Calculated properties

Calculations on a Ge atom (bonded to 1 H at 1.67 Å, 2 Si at 2.37 Å and 1 Ge at 2.41 Å; bonded to the added H; 5.9 Å into the Si0.75Ge0.25 from the interface) at interstitial H (charge +1; 6.8 Å into the Si0.75Ge0.25 from the interface) in a stack of SiO2 on Si0.75Ge0.25(001) strained to Si with DFT-HSE06 (remark: one small model of the interface; the alloy is an ordered stand-in) yield an IAO partial charge on Ge in the ground state of 0.17 e.
With DFT-HSE06, we obtain for a Ge atom (bonded to 2 Si at 2.38 to 2.40 Å and 2 Ge at 2.42 to 2.45 Å; 3.8 Å from the defect's centre; 2.1 Å into the Si0.5Ge0.5 from the interface) at a Ge vacancy (charge -1; spin moment 1 μB; 4.9 Å into the Si0.5Ge0.5 from the interface) in a stack of epi-Si0.5Ge0.5 on (001) Si with no strain relaxation (remark: one small model of the interface) an IAO partial charge on Ge in the ground state of -0.05 e.
Calculations on a Ge atom (bonded to 1 H at 1.51 Å and 3 O at 1.73 to 1.77 Å; 3.7 Å into the amorphous GeO2 from the interface) in a stack of GeO2/Ge(001) interface with DFT-HSE06 (remark: one small model of the interface) yield an IAO partial charge on Ge in the ground state of 1.39 e.